Calculated properties

When trigonal NiRbO6I (No. 149) (with the lattice vectors of KNiO6I) is calculated with PET-OMAD-S (machine-learned potential), the elastic tensor component C44 is 24.28 GPa, the VRH Poisson's ratio is 0.300, the vL (polycrystal) is 5.083 km/s, the polycrystalline transverse sound velocity is 2.717 km/s and the Debye temperature (elastic) is 369.1 K.
We ran r²SCAN on trigonal Zr2HfSiC4 (No. 156) (at 5 GPa) and found that its computed direct band gap is 1.169 eV.
When rhombohedral Al3In2P5 (No. 160) is calculated with PET-OMat-S (machine-learned potential), the elastic tensor component C44 is 34.13 GPa, the VRH Poisson's ratio is 0.273, the hardness (Vickers, empirical estimate) is 5.829 GPa, the vL (polycrystal) is 6.055 km/s, the polycrystalline transverse sound velocity is 3.386 km/s and the Debye temperature (elastic) is 394.8 K.
When alpha-Ga2O3 (R-3c) (+2.4% biaxial strain in the (10-10) plane, other dimensions held) is calculated with r²SCAN (remark: doubtful), the mh* (harmonic average over directions) is 1.300 m₀.
When monoclinic BiCdP (No. 5) is calculated with PET-OMat-S (machine-learned potential), the volume is 29 Å³ per atom.
We ran GGA-PBEsol on rhombohedral RhCoCl6 (No. 148) (at 6 GPa) and found that its largest on-site spin moment is 0.000 μB.
We ran MS-PBEl on rhombohedral BiBa4O6 (No. 167) and found that its near-Fermi-level density of states (DOS, window half-width ≈ 0.4 eV) is 0.235 states/eV per atom.
We ran r²SCAN on monoclinic IrNiGe2 (No. 14) (under biaxial strain of -1.5% in the (001) plane) and found that its volume is 14 Å³ per atom.
We ran PET-OMAD-S+D3(BJ) (machine-learned potential) on monoclinic Al4InYSc6N12 (No. 8) and found that its volume is 13 Å³ per atom.
When hexagonal AlHf4C3 (No. 194) (under biaxial strain of +1% in the (11-20) plane) is calculated with r²SCAN, the volume is 15 Å³ per atom.
We ran PBEsol+DMFT on ZrRuOsAl (F-43m) and found that its maximum long-time d-shell magnetic moment in the paramagnetic phase is 0.104 μB, its largest instantaneous d-electron local moment is 1.452 μB and its QP mass enhancement is 1.064.
We ran HSE on monoclinic Ga2SeSTe (No. 9) (strained +1.5% in shear between [010] and [001]) and found that its absorption edge at α = 10 μm⁻¹ is 3.219 eV, its reflectance at 589 nm is 20.81 %, its optical constant n at 589 nm is 2.678, its imaginary refractive index (589 nm) is 0.000, its optical constant n at 193 nm is 2.390 and its imaginary refractive index (193 nm) is 2.095.
When orthorhombic La3MgN (No. 47) (under biaxial strain of -3% in the (010) plane) is calculated with PET-OMat-S (machine-learned potential), the volume is 27 Å³ per atom.
We ran HSE on cubic NiSr2O4 (No. 227) and found that its magnetic moment per atom is 0.6 Bohr magnetons per atom.
When hexagonal HCoOCl (No. 186) (udud magnetic order) is calculated with AM05, the largest on-site spin moment is 2.473 μB and the energy relative to the state initialized with parallel spins is -0.423 meV per Co atom.
We ran r²SCAN on Ta4TiFe (C2/m) and found that its magnetic moment per atom is 0.1 Bohr magnetons per atom.